Simulation summary

crystal, symmetry, case, theory, remark, result
tetragonal (P42/nmc) HfO2 with Y on 12.5% of the cation sites and compensating vacancies on 3.12% of the O sites, -, "clamped to the polar phase's (001) plane at -2% biaxial strain, in its own lowest orientation, one quasi-random Hf28Y4O62 cell", LDA, "the same calculation in r2SCAN+rVV10 missed its lab check; the tetragonal cell is distorted, and is tetragonal only on average", energy above the polar Pca2_1 film -27.9 meV per formula unit
a-GaZnO (Ga:Zn = 2:1), -, "O atom (bonded to 3 Ga; 2.62 Å from the defect) at an O vacancy (charge +2; the missing O was bonded to 3 Ga; nearest metals Ga at 2.3 Å, Ga at 2.4 Å, Ga at 2.7 Å, Zn at 2.9 Å and Ga at 3.1 Å)", LAK on r²SCAN geometries, such values missed their lab check; a learned potential made the glass; includes a lasting rearrangement of the glass, ¹⁷O QCC (C_Q) 6.06 MHz
"hydroxylated wurtzite ZnO(10-10) with 3.0 on-top OH, 3.0 μ-OH and 3.0 H2O per square nanometre", -, "C atom (in C2H3O2; bonded to 2 O and C) of reacted acetic acid (split into C2H3O2 (on Zn) and H (on O)), 0.75 nm⁻² coverage", PBEsol ΔSCF on r²SCAN+rVV10 geometries, "other products may be lower; less sure, as electrons probably drifted into a level that the hole pulls down", "C 1s BE (vs. E_vac of the adsorbate-free surface, one-point calibration to experiment) 293.02 eV"
"NH2/H-terminated GaN(10-10) (NH2 on every top Ga, H on every top N) with 8.1 HF nm⁻² adsorbed", -, in-plane supercell area: 0.99 nm2, r²SCAN+rVV10, from a provisional projection, "average Ga-N back-bond ICOHP before surface modification (bonds that stay intact, surface Ga that receives 2 added F) -5.46 eV; final-state average ICOHP of the unbroken back bonds to N of surface Ga atoms having 2 added F neighbors -5.35 eV"
a single Mn adatom at a B step (with a triangular microfacet) of Pd(111), -, -, RPBE, the slab's magnetism may be an artefact, E(step foot) − E(terrace) -0.680 eV
NH2* + O* → NH* + OH* on Si/Ti-terminated C54-type TiSi2(131) (a < b < c setting), -, -, r²SCAN+rVV10//rev-vdW-DF2, not checked against measurements, reaction energy at infinite separation of the adsorbed species 0.29 eV
monoclinic HfO2, -, "Ti(Hf)–Mg(Hf) pair, total spin moment of 0 μB in the 0 charge state and 1 μB in the -1 charge state, with a metastable structure in the -1 charge state", DD-r²SCAN, one charge is never the lowest (negative U); such values missed their lab check, 0 K emission peak width (FWHM) for capture of a CBM electron by the 0 charge state 0.62 eV
Langmuir–Hinshelwood step H2* + Cl* → HCl* + H* on Cl-precovered (8.5 Cl per nm²) Co/Si-terminated CoSi(100), -, periodic surface cell of 1.17 square nanometres, harmonic transition-state theory on optB88-vdW//rev-vdW-DF2, "the same calculation in rev-vdW-DF2 missed its lab check on clean surfaces' barriers; the surface itself rearranges; the barrier may be too high, as the path starts above the reactants' lowest state", "log10 of the reverse rate constant in s⁻¹ at 300 °C, per site at unit coverages 0.2"
Si dangling bond back-bonded to three Si atoms near the HfSiO4/Si(001) interface, -, "0.6 Å into the Si from interface 1, the upper (001) face of Si against HfSiO4, total charge 0, reaction: Si-H → H in one of that atom's back bonds", HISS, one path at one site in one model; the same calculation in HSE06 missed its lab check, forward activation energy 1.92 eV; reverse activation energy 0.19 eV; reaction energy ΔEr (EFS − EIS) 1.73 eV
Zn on Si's site near the interface of amorphous SiO2 on amorphous InGaZnO4 (model 2), -, "1.6 Å into the amorphous SiO2 from interface 2, at a site bonded to 4 O", HISS, one site in one model; a metastable level in HSE06; includes a wider rearrangement of the stack; involves a charge at which the stack's own anions bond to each other; not converged with the cell's size; the same calculation in HSE06 missed its lab check, +1/0 CTL referenced to the VBM of amorphous InGaZnO4 1.90 eV
Al8SbAs7, F-43m, "interstitial Au, an ordered alloy", r2SCAN, a lower state may be missing, number of unpaired electrons (q = +1) 0.0; number of unpaired electrons (q = 0) 1; number of unpaired electrons (q = -1) 0.0
N on O's site with added F near the interface of amorphous Al2O3 on amorphous InGaZnO4, -, 2.5 Å into the amorphous InGaZnO4 from interface 1, r2SCAN, one site in one model; a nearby site is lower; a lower state of another sort isn't counted; includes a wider rearrangement of the stack; not checked against measurements, "energy released on binding a free F atom, with the defect in charge state +2 both before and after 3.65 eV"
interstitial hydrogen in low-density amorphous InGaZnO4 (5.53 g/cm³), -, "sample #7, 168 atoms", HSE06 (relaxed in HSE06) + transition-state theory with r²SCAN prefactors, "a learned potential made the glass; the activation energy is too high, to judge by measurements", "common logarithm of the defect's effective diffusion coefficient in cm² s⁻¹, 100 °C, EF = EC, trapping at charge -1 included -16.3; common logarithm of the defect's effective diffusion coefficient in cm² s⁻¹, 200 °C, EF = EC, trapping at charge -1 included -13.0; common logarithm of the defect's effective diffusion coefficient in cm² s⁻¹, 300 °C, EF = EC, trapping at charge -1 included -10.9; common logarithm of the defect's effective diffusion coefficient in cm² s⁻¹, 400 °C, EF = EC, trapping at charge -1 included -9.5"
CdTe (F-43m) with As on 6.25% of the Te sites (9.0×10²⁰ cm⁻³), -, "periodic array of neutral dopants, at the undoped r2SCAN+rVV10 lattice, no spin-orbit coupling", r2SCAN, the same calculation in HSE06 missed its lab check, theoretical energy gap change of the dopant-free host with an equal number of holes in a homogeneous neutralizing background 0.028 eV; blue shift of the absorption edge of the undoped host at the same hole concentration in jellium 0.413 eV; conductivity effective mass of the undoped host with an equal hole concentration in jellium 0.644 m_0; unscreened plasma energy of the undoped host at the same hole concentration with a jellium background 1.39 eV
am-SiO2 with a surface OH concentration of 4.1 per nm², -, "Cl atom (in Cl4W; bonded to W; one of 4 alike) of the adsorbed product of the step O-H* + O-WCl5* → (O)2WCl4* + HCl (earlier: WCl6 binds at O-H and loses Cl as HCl), 0.69 nm⁻² coverage", HSE06 ΔSCF on r²SCAN+rVV10 geometries, "its lab check passed, but had no case like this; one small patch, and a learned potential made the glass; the surface is metastable, as it has a lower form; the product may have lower forms; less sure, as electrons probably drifted into a level that the hole pulls down", "Cl 2p3/2 BE (vs. E_vac of the adsorbate-free surface, one-point calibration to experiment) 204.79 eV"
Br-passivated 2×1 Si(100) surface with each dimer atom capped by a single Br, -, "one impact of a neutral 50 eV Ar atom, incident at 30° from the normal, on a line that passes 1.73 Å from Br 2.1 Å above the top and 1.54 Å from Si 1.2 Å below the top, slab at 0 K, at the moment of the greatest force on the projectile", r²SCAN+rVV10 on r²SCAN geometries, "not checked against measurements; one trajectory, not a mean", potential energy V (zero for the slab at rest with the projectile far away) 23.03 eV